DFT results

With RPBE//rev-vdW-DF2, we obtain for CCHCHCHCO adsorbed on the Ni (111) facet (remark: the same calculation in rev-vdW-DF2 missed its lab check) a formation energy referenced to gas-phase CH4, H2O and H2 of 7.89 eV.